Calculated properties

When WP (P-6m2, hexagonal) is calculated with optB88-vdW, the bulk modulus is 232 GPa. We ran PBEsol on FeGa4 (Im-3m, cubic) (remark: doubtful) and found that its bulk modulus is 108 GPa. We ran MACE-MPA-0 (machine-learned potential) on BaSrRu2O6 (Amm2, orthorhombic) and found that its bulk modulus is 144 GPa. When rock-salt LaSe is calculated with LDA, the bulk modulus is 83 GPa. In experiments on it, the bulk modulus is 74 GPa.